Formula	Symmetry	Method	Remark	Mixing enthalpy with respect to Pm-3m Ag3Cd and Pm-3m Pd3Cd [meV atom⁻¹]
Ag2PdCd	P4/mmm	r²SCAN	doubtful: the cell and its end members may not have kept one structure	-81.82